First-principles data

Calculations on an O atom (bonded to 2 In and 2 Ga at 1.91 to 2.42 Å) in low-density amorphous structure of InGaZnO4 at 5.24 grams per cubic centimetre (sample 5, generated by quenching, no defect introduced) with LAK on r²SCAN geometries (remark: such values missed their lab check; a learned potential made the glass) yield a ¹⁷O C_Q of 3.30 MHz.